First-principles data

Ba$_{2}$ZrPbO$_{6}$ in P4/mmm (-0.5% biaxial strain parallel to (110)) was studied in HSE06@PBE (remark: doubtful: the step to a band edge, which was taken from another method's bands, may not hold here), where its calculated energy band gap equals 2.7 eV.
Nb$_{6}$WC$_{2}$O$_{5}$ in P3m1 was studied in PBEsol, where its N(E) within ~0.4 eV of E$_{F}$ equals 0.342 states/eV per atom.
Within optB88-vdW, HgPNI$_{2}$ in Amm2 (at 3 GPa) (remark: doubtful: the k-points may have missed a band edge, or a crossing of bands) is found to have a conduction-band effective mass of 0.71 m0.
vacancy-ordered double perovskite PtCs$_{2}$Cl$_{6}$ in Fm$\bar{3}$m (under biaxial strain of -1.5% in the (001) plane) was studied in GLLB-SC, where its conduction-band effective mass equals 0.96 m0.